First-principles data

1. FePPd [P4/nmm, tetragonal]: rVV10 (remark: without LO-TO splitting) highest zone-center phonon frequency 407 cm⁻¹
2. Mn2Pb2STe3 [C2/m, monoclinic]: MACE-MPA-0 (machine-learned potential) (remark: not the ground state; without LO-TO splitting) highest zone-center phonon frequency 157 cm⁻¹
3. BrIn [Cmcm, orthorhombic], under biaxial strain of -3% in the (010) plane: PET-OMAD-S+D3(BJ) (machine-learned potential) (remark: without LO-TO splitting) highest zone-center phonon frequency 107 cm⁻¹
4. C10H9NO2 [P21, monoclinic], under 1 GPa pressure: rVV10 (remark: without LO-TO splitting) highest zone-center phonon frequency 3139 cm⁻¹
5. Co4Ga5Rh [P4/mmm, tetragonal]: GGA-PBEsol (remark: without LO-TO splitting) highest zone-center phonon frequency 265 cm⁻¹
6. AgAuSiTe4Zn [I-4, tetragonal]: r²SCAN (remark: without LO-TO splitting) highest zone-center phonon frequency 337 cm⁻¹
7. OSc3 [P63/mcm, hexagonal]: SevenNet-0 (machine-learned potential) (remark: without LO-TO splitting) highest zone-center phonon frequency 480 cm⁻¹
8. C2InSnV4 [P-6m2, hexagonal]: GGA-PBEsol (remark: without LO-TO splitting) highest zone-center phonon frequency 690 cm⁻¹
9. HgSe2Sn4Te3 [R3m, rhombohedral]: PET-OMAD-S (machine-learned potential) (remark: without LO-TO splitting) highest zone-center phonon frequency 135 cm⁻¹
10. Pb5MgSe3S3 [P4/mmm]: GGA-PBEsol (remark: without LO-TO splitting) highest zone-center phonon frequency 244 cm⁻¹
11. Cu2WZn [P4/mmm, tetragonal]: PET-OMat-S (machine-learned potential) (remark: without LO-TO splitting) highest zone-center phonon frequency 217 cm⁻¹
12. Tl2MnF4 [I4/mmm]: WC (remark: without LO-TO splitting) highest zone-center phonon frequency 385 cm⁻¹